Simulation summary

| Compound | Case | Functional | Remark | Energy barrier with respect to the adsorbed state [eV] | E_TS − E(separated reactants) [eV] |
|---|---|---|---|---|---|
| methylated amorphous SiO2 with 2.8 Si-CH3/nm² and 1.4 OH/nm² (model of SiOCH) | reaction OH* + pyrrole → NC4H4* + H2O, 1.45 nm² cell | ωB97M-V//r²SCAN+rVV10 | r2SCAN+rVV10 missed its lab check on barriers; one patch of a glass that a learned potential made; the slab may have a lower form | 2.09 | 1.38 |